Simulation summary

## In4Bi in P-3m1
r2SCAN results
lowest optical phonon frequency at Γ (imaginary shown as negative): 15.06 1/cm

## half-Heusler MnCoTe
PBEsol+DMFT results
maximum long-time d-shell magnetic moment in the paramagnetic phase: 3.701 μ_B
largest instantaneous d-shell magnetic moment: 3.818 μ_B

## PbGa2Te4 in Cccm
LDA results
V/N: 30 Å³/atom

## LiAgCaPbBr6 in R3
r2SCAN results
theoretical E_gap: 3.7 eV

## AlAs in P42/mnm
HSE06 results
lowest optical phonon frequency at Γ (imaginary shown as negative): 34.47 1/cm

## SnC in Imm2, on the lattice of GeC
r2SCAN results
electronic density of states near the Fermi level (within about 0.2 eV): 0.120 states/eV per atom

## SrCuZn in P4/nmm
r2SCAN results
ρλ along the c-axis: 33.80 10⁻¹⁶ Ω m²

## Pt5Rh in P4/mmm
r2SCAN results
electronic density of states near the Fermi level (within about 0.2 eV): 1.711 states/eV per atom
direction-averaged Drude plasma frequency: 7.169 eV
in-plane Drude plasma frequency: 7.490 eV
ħω_p,c: 6.479 eV
⟨ρλ⟩ (orientational average): 4.510 10⁻¹⁶ Ω m²
ab-plane ρ × λ: 4.027 10⁻¹⁶ Ω m²

## Cd2B in P-3m1
r2SCAN+SOC results
heat of formation: 0.3 eV/atom

## La3CoSn in Pm-3m
SevenNet-l3i5 (machine-learned potential) results
shear modulus (VRH average): 11.79 GPa
Young's modulus E in the Hill approximation: 32.66 GPa
elastic stiffness constant C11: 61.86 GPa
elastic stiffness constant C12: 40.31 GPa
elastic stiffness constant C44: 12.52 GPa
Voigt-Reuss-Hill Poisson ratio ν_VRH: 0.385

## Nb3WNi2Al6 in R3m
PBEsol results
polycrystalline longitudinal sound velocity: 6.897 km/s
transverse wave speed cT in a polycrystalline solid: 4.130 km/s
ΘD (elastic): 560.0 K

## PbO2 in C2/m, +3% uniaxial strain along [010]
PET-OMat-S (machine-learned potential) results
strain energy: 6.068 meV atom⁻¹
tension-positive uniaxial stress: 4.112 GPa

## MgBeZnSe3 in P3m1, shear strain of +3.6% between the [1-100] and [0001] directions
HSE06 results
theoretical direct gap Eg,dir: 3.191 eV

## Hg2Ag3 in C2/m, lattice parameters set to Au2Ag3 values
HSE06 results
theoretical E_gap: 0.0 eV

## wurtzite GaN, uniaxial [1-100] strain of -2.4%
HSE06+BSE results
n at 589 nm including e–h interaction: 2.447
experiment: unstrained GaN (hexagonal, P63mc): refractive index = 2.33 (at 1240 nm, at 1 eV)

## GaAlN2 in P-4m2, under 7.5 GPa pressure
HSE06 results
theoretical direct gap Eg,dir: 4.347 eV